DFT results

amorphous In-Zn-O with In:Zn = 1:5, Zn atom (bonded to 4 O and 1 H; to 4 O without the defect; 1.81 Å from the defect) at interstitial H (charge -1; as H on metal; nearest metals In at 1.8 Å, Zn at 1.8 Å, Zn at 2.8 Å, Zn at 2.9 Å and Zn at 3.0 Å)
functional: LAK on r2SCAN geometries
remark: such values missed their lab check; a learned potential made the glass; usually not the lowest form at this charge; the sign means little, as η is near 1
quadrupole coupling C_Q of ⁶⁷Zn: -22.7 MHz